Calculated properties

Q: What does HSE give for Cu substituting for Zn (site 2 of 7) in MgZn7S4Se4 [P1] (1 in 14) (remark: doubtful)?
A: The net spin moment of the cell is 1 μB.

Task: estimate the ωB97X result for Pb_Tl in monoclinic ZrTl2Br6 [C2/m, No. 12] (1 in 8).
Answer: net spin moment of the cell 1 μB and largest spin moment on one atom 0.713 μB